Computed values

Nb₂CrB₆ [P6/mmm, hexagonal], lattice fixed to that of V₂CrB₆ | PBEsol | N(E) within ~0.2 eV of E_F 0.306 states/eV per atom | spin polarization ratio near the Fermi energy -0.03 % | largest local magnetic moment (spin contribution) 1.039 μB | magnetocrystalline anisotropy K per atom (K > 0 for an easy axis) -0.002 meV atom⁻¹ | K_MCA (> 0 for an easy axis) -0.032 MJ/m³ | orbital moment of the most magnetic element -0.002 μB